DFT results

* BaPdIn [P213]: r2SCAN+SOC density of states within about 0.4 eV of the Fermi energy 0.619 states/eV per atom